DFT results

Σ73 (1 1 12)[1-10] symmetric tilt grain boundary in bcc Mo / r²SCAN (remark: may depend on the cell's size) / min. Mo-Mo interatomic distance, d_min: 2.40 Å